DFT results

formula; symmetry; case; method; remark; result
ScZnGaO4; Imma; point defect Cd(Ga), substitution level 1/4; OFR2; -; "net μ_spin per cell 0.999 μB; highest spin magnetic moment among all atomic sites 0.140 μB"
rhombohedral MoS2; -; point defect I(S) (site 2 of 2), substitution level 1/32; DD-RSH-CAM; -; "net μ_spin per cell 1 μB; highest spin magnetic moment among all atomic sites 0.339 μB"
β-GaSe; P63/mmc; Pd substituting for Ga, 1 in 16; rev-vdW-DF2; doubtful: the moment doesn't fit the electron count, so bands are partly filled on this k-mesh; "net μ_spin per cell 0.556 μB; highest spin magnetic moment among all atomic sites 0.195 μB"
CdCr2SnO6; R3; point defect Ga(Cd), substitution level 1/4; r2SCAN meta-GGA; -; "net μ_spin per cell 24.93 μB; highest spin magnetic moment among all atomic sites 3.027 μB"
orthorhombic perovskite ScAlO3; -; point defect Ru(Al), substitution level 1/8; HLE17; -; "net μ_spin per cell 1.001 μB; highest spin magnetic moment among all atomic sites 0.851 μB"
ScNbO4; Pnc2; point defect Ge(Nb), substitution level 1/8; SCAN+rVV10; -; "net μ_spin per cell 1 μB; highest spin magnetic moment among all atomic sites 0.236 μB"
InGaAl3N5; Imm2; point defect v(Al)⁰ (site 2 of 3), 50-atom simulation cell; DFT (PBEsol); -; "net μ_spin per cell 3 μB; highest spin magnetic moment among all atomic sites 0.478 μB"
β-KSiH3; -; point defect Ga(Si), substitution level 1/8; PBEsol+D3; -; "net μ_spin per cell 1 μB; highest spin magnetic moment among all atomic sites 0.477 μB"
K3MnH5; I4/mcm; point defect Mn(i)⁰, 36-atom simulation cell; AM05; not the ground state; "net μ_spin per cell 21 μB; highest spin magnetic moment among all atomic sites 4.077 μB"
Ba4MnTaO8; Cmmm; neutral O vacancy (next to 1 Mn and 1 Ta), 28-atom cell; DFT (PBEsol); doubtful: the moment doesn't fit the electron count, so bands are partly filled on this k-mesh; "net μ_spin per cell 7.778 μB; highest spin magnetic moment among all atomic sites 3.966 μB"
Ca3MnNiO6; R-3c; point defect v(Mn)⁰, 44-atom simulation cell; DFT (PBEsol); "not the ground state; doubtful: the moment doesn't fit the electron count, so bands are partly filled on this k-mesh"; "net μ_spin per cell 17.2 μB; highest spin magnetic moment among all atomic sites 2.302 μB"
ordered Hf0.5Zr0.5O2; I41md; point defect v(Zr)⁰, 48-atom simulation cell; DFT-LDA; doubtful: the moment doesn't fit the electron count, so bands are partly filled on this k-mesh; "net μ_spin per cell 3.082 μB; highest spin magnetic moment among all atomic sites 0.587 μB"
Rb5AgO2Te; P4/mmm; point defect Zn(Ag), substitution level 1/4; SOGGA; -; "net μ_spin per cell 0.924 μB; highest spin magnetic moment among all atomic sites 0.022 μB"
Al4P2AsSb; I-4; point defect Si(P) (site 1 of 2), substitution level 1/8; DD-RSH-CAM; doubtful; net μ_spin per cell 1 μB
K2MnHgCl6; P-1; I substituting for Cl (site 2 of 3), 1 in 18; HSE06 hybrid DFT; not the ground state; "net μ_spin per cell 15 μB; highest spin magnetic moment among all atomic sites 4.567 μB"
ilmenite CdSnO3; -; point defect Ca(Sn), substitution level 1/8; TASK; -; "net μ_spin per cell 2 μB; highest spin magnetic moment among all atomic sites 0.177 μB"
Y2ZnMnO6; C2/m; point defect v(Zn)⁰, 40-atom simulation cell; DFT (PBEsol); -; "net μ_spin per cell 10 μB; highest spin magnetic moment among all atomic sites 2.174 μB"
scheelite-type YVO4; I41/a; point defect Ru(V), substitution level 1/4; DFT (PBEsol); -; "net μ_spin per cell 1 μB; highest spin magnetic moment among all atomic sites 0.475 μB"
ZrFe; Pm-3m; point defect H(i)⁰, 32-atom simulation cell; r2SCAN meta-GGA; doubtful; net μ_spin per cell 11.38 μB
ordered ZnS0.125Se0.875; P1; point defect v(Zn)⁰ (site 4 of 6), 32-atom simulation cell; DD-r2SCANH; doubtful; net μ_spin per cell 0.000 μB
BaEu2NiO5; Immm; point defect La(Ba), substitution level 1/4; r2SCAN meta-GGA; doubtful; net μ_spin per cell 57 μB
antifluorite Mg2C; -; point defect Pd(Mg), Pd doping level: 2.5%; TASK; -; "net μ_spin per cell 1.992 μB; highest spin magnetic moment among all atomic sites 0.415 μB"
CdZn2O3; Pm; neutral Cd vacancy (site 1 of 2), 24-atom cell; DFT (PBEsol); doubtful: the moment doesn't fit the electron count, so bands are partly filled on this k-mesh; "net μ_spin per cell 1.799 μB; highest spin magnetic moment among all atomic sites 0.345 μB"
double perovskite MgLa2GeO6; -; point defect Cu(Ge), substitution level 1/4; PBEsol+U; -; "net μ_spin per cell 1.001 μB; highest spin magnetic moment among all atomic sites 0.727 μB"
CaBi2TiO6; R3; point defect Hf(Bi) (3-fold site), substitution level 1/6; TASK; -; "net μ_spin per cell 1 μB; highest spin magnetic moment among all atomic sites 0.461 μB"
tetragonal CaWO4; -; point defect Mn(Ca), Mn doping level: 25%; mTASK; -; "net μ_spin per cell 5 μB; highest spin magnetic moment among all atomic sites 4.739 μB"
ZrGeO4; I41/a; Ca substituting for Zr, 1 in 4; r2SCAN+D3(BJ)-ATM; -; "net μ_spin per cell 2 μB; highest spin magnetic moment among all atomic sites 0.227 μB"
Rb2Li2ThO4; C2/m; N substituting for O (4-fold site), 1 in 16; SOGGA; -; "net μ_spin per cell 1.002 μB; highest spin magnetic moment among all atomic sites 0.497 μB"
ordered In0.4Al0.6N; R3m; point defect v(Al)⁰ (site 2 of 3), 40-atom simulation cell; PBEsol+D3(BJ); doubtful: the moment doesn't fit the electron count, so bands are partly filled on this k-mesh; "net μ_spin per cell 2.789 μB; highest spin magnetic moment among all atomic sites 0.462 μB"
PtPdNi2; P4/mmm; point defect v(Pd)⁰, 32-atom simulation cell; r2SCAN meta-GGA; doubtful; net μ_spin per cell 18.79 μB
wolframite-type ZnWO4; -; point defect Fe(Zn), substitution level 1/4; DFT (PBEsol); -; "net μ_spin per cell 4 μB; highest spin magnetic moment among all atomic sites 3.418 μB"
BaSnF6; Fm-3m; point defect Cu(i)⁰, 32-atom simulation cell; AM05; -; "net μ_spin per cell 1 μB; highest spin magnetic moment among all atomic sites 0.547 μB"